Simulation summary

[DFT-r2SCAN] low-density non-crystalline InGaZnO₄ (mass density 4.75 g/cm³), O atom (bonded to 2 In and 1 Ga; 3.52 Å from the defect) at an O vacancy holding one H (charge -1; as H on metal; the missing O was bonded to 3 In; nearest metals In at 2.0 Å, In at 2.6 Å, In at 2.9 Å, Zn at 3.1 Å and In at 3.6 Å) (remark: such values missed their lab check; a learned potential made the glass; metals trap two of the electrons, and in HSE06 such forms are almost never as stable as charge +1): ¹⁷O QCC (C_Q) = -4.23 MHz, ηQ = 0.77
[DD-PBE0 on HSE06 geometries] beta-silicon nitride, vacancy–carbon defect pair (V_N–C_Si), charge 0, spin 1/2, on the N site with 3 Si at a mean 1.73 Å, about Cs symmetry, nucleus: Si with 3 N at 1.75 to 1.77 Å, 3.28 Å from the atom with the most spin (remark: the isotropic part lacks core polarization): A_iso(²⁹Si) = -9.89 MHz, A_dip(²⁹Si) (A∥ = A_iso + 2A_dip) = -1.38 MHz
[r²SCAN+rVV10] amorphous HfO2 with 6.7 OH per nm², Hf atom (in C11H24HfN3; bonded to 3 N and 5 C, and to 2 O of the surface) of reacted HfCp(NMe2)3 (split into C9H17HfN2 (on O) and C2H7N (with H from the slab, with no bond to the surface)), coverage 0.84 per nm² (remark: one small patch, and a learned potential made the glass; other products may be lower): min. Hf-N bond distance = 2.09 angstrom, max. Hf-N bond distance = 2.61 angstrom, min. Hf-C bond distance = 2.56 angstrom, max. Hf-C bond distance = 2.67 angstrom, d_min(Hf_ads–O_surf) = 2.18 angstrom, largest Hf(adsorbate)–O(surface) bond distance = 2.30 angstrom
[RPBE//r²SCAN+rVV10] clean Si(001)-2×1, with one Sn atom just under the site, reaction SiH3CH3(g) → SiH2CH3* + H* (dissociative adsorption) at the two atoms of one dimer (bare Si and bare Si), 2.36 nm² cell (remark: not checked against measurements): binding energy before reaction (negative if bound) = 0.08 eV, reaction energy relative to the separated reactants = -1.63 eV
[DFT-r2SCAN] monoclinic zirconium dioxide [P2₁/c, monoclinic], vacancy–fluorine defect pair (V_O–F_O), charge +1, on the O site with 4 Zr at 2.15 to 2.27 Å and the O site with 3 Zr at 2.05 to 2.16 Å, atom: Zr with 5 O at 2.05 to 2.21 Å and 1 F at 2.17 Å, 2.2 Å from the defect: net Bader charge on Zr in the ground state = 2.32 e, change in Zr Bader charge relative to the perfect crystal = -0.34 e
[HSE06-D3(BJ)//r²SCAN+rVV10 with a ωB97M-V cluster correction] (101) surface of α-cristobalite SiO₂ with a single-silanol density of 4.9 nm⁻², etch step (*O)2SiF2 + NH3(g) → (*O)SiF2(NH2) + *OH (NH3 breaking the Si-O back bond; once the site has reacted with 1 HF), lateral cell size: 1.63 nm² (remark: not checked against measurements): binding energy of the reactant to the surface (negative if bound) = -0.68 eV, reaction energy from separated reactants to product = 0.27 eV
[scalar-relativistic r²SCAN] isolated Be⁰–C⁰ atom pair, most stable electronic state found within the spin-unrestricted approach: Nα − Nβ at R = 0.6 Å = 0.00, Nα − Nβ at R = 0.7 Å = 0.00, Nα − Nβ at R = 0.8 Å = 0.00, Nα − Nβ at R = 0.9 Å = 0.00, Nα − Nβ at R = 1 Å = 0.00, Nα − Nβ at R = 1.1 Å = 2
[transition-state theory on rev-vdW-DF2//r²SCAN+rVV10] bare Ru(0001), reaction Hf(OtBu)4 → Hf(OtBu)3* + OtBu* (Hf(OtBu)4 = tetrakis(tert-butoxo)hafnium), 1.57 nm² cell, gas at 10 Pa (remark: this method missed its lab check on sticking probabilities; a lower path may exist; crowded by its periodic images; the saddle may be that of another motion): common logarithm of the forward reaction rate coefficient (per second, from the adsorbed state) at 250 °C = 9.3
[rev-vdW-DF2] the reaction CH* → C* + H* on Al/Sc-terminated Al3Sc(111) precovered with 14.6 N per nm², 1.16 nm² cell (remark: the layer has a lower arrangement that the search missed; the barrier may be too high, as the path starts above the reactants' lowest state; the surface itself rearranges; counts from the reactant's rearranged layer; may include a further rebuilding of the surface): carbon-hydrogen distance in the activated complex (bond being broken) = 1.65 angstrom, imaginary frequency of the transition state (magnitude, rigid slab) = 1019 1/cm, q_Bader(ads) at the TS = -2.85 e, E_ZPE(TS) − E_ZPE(IS) = -0.16 eV
[B2GP-PLYP-D3(BJ)//ωB97X-D3(BJ)] gas-phase ion-pair formation e⁻ + BCl2(NEtMe) → BCl2⁻ + NEtMe⁺ (rearranged) + e⁻ (remark: not checked against measurements): thermodynamic threshold energy at 0 K = 9.27 eV
[rev-vdW-DF2] subsurface O_i beneath Al/Co-terminated CoAl(110), energetically most favourable site 2.15–4.3 Å into the slab, at 1.5 O atoms per square nanometre: maximum displacement of the host atoms = 0.41 angstrom, deformation energy E_def of the host lattice = 1.39 eV
[HSE06-D3(BJ)//r²SCAN+rVV10] H/Si(111) at a coverage of one H on every top-layer Si atom, etch step (*Si)SiBr3 + H2O(g) → *SiH + SiBr3(OH)(g) (H2O breaking the last Si-Si back bond), lateral cell size: 1.15 nm² (remark: its k-points omit Γ, so the gap may be too wide): computed energy gap Eg of the thin slab with its surface states prior to the reaction = 1.85 eV, vacuum-referenced highest occupied eigenvalue of the slab prior to the step = -5.59 eV, pre-reaction lowest unoccupied energy level of the slab with respect to vacuum = -3.74 eV, computed electronic gap of the thin slab model at the TS geometry, counting surface states = 1.85 eV, computed electronic gap of the thin product slab (surface states included, no gas-phase products present) = 1.85 eV, top of the slab's occupied states relative to vacuum at the end of the step, with any evolved gas removed = -5.27 eV